| Crystal | System | Functional | Remark | κL (300 K, boundary MFP 20 nm) [W m⁻¹ K⁻¹] | κL (300 K, boundary MFP 100 nm) [W m⁻¹ K⁻¹] | κL (300 K, boundary MFP 1000 nm) [W m⁻¹ K⁻¹] |
|---|---|---|---|---|---|---|
| 4H-silicon carbide | Ga_C defect, 4H, hex. C site, net charge -1, 1E+20 defects/cc, excl. free-carrier scattering, orientation avg. | PBEsol (partly with r2SCAN force constants) + T-matrix and Boltzmann transport | the same calculation in r2SCAN missed its lab check on dopants that give free carriers; the defect's scattering is probably a little low | 23.2 | 47.0 | 78.6 |